Within r2SCAN, Cs₂K₂OIBr [I4mm, No. 107] is found to have a lowest ω_opt(Γ) (< 0 if imaginary) of 32.38 cm-1, an average ε∞ of 2.779 and a n∞ (orientational average) of 1.667.
Mn₃Al [Fm3̄m, No. 225] was studied in r2SCAN (remark: not the ground state; doubtful), where its density of states within about 0.2 eV of the Fermi energy equals 0.499 states/eV per atom, its spin polarization near EF equals 38.73 % and its maximum atom-resolved spin moment equals 3.407 Bohr magnetons.